compound, space group, case, functional, remark, net spin magnetization integrated over the cell [μ_B], maximum local spin moment [μ_B]
trigonal Sr₃Fe₃Si₂NbO₁₄, P321, "gallium incorporated on the silicon sublattice, on 1 of 6 sublattice sites", r²SCAN+rVV10, not the ground state, 44, 3.866